First-principles data

* interstitial H in amorphous InGaZnO4 (cooling rate of 3 × 10¹² K/s), N = 168 atoms, sample 6: HSE06 (relaxed in HSE06) + transition-state theory with r2SCAN prefactors (remark: a learned potential made the glass; the activation energy is too high, to judge by measurements) log10 of the defect's diffusivity in cm²/s (charge +1, at 100 °C) -19.3, log10 of the defect's diffusivity in cm²/s (charge +1, at 200 °C) -15.6, log10 of the defect's diffusivity in cm²/s (charge +1, at 300 °C) -13.1, log10 of the defect's diffusivity in cm²/s (charge +1, at 400 °C) -11.4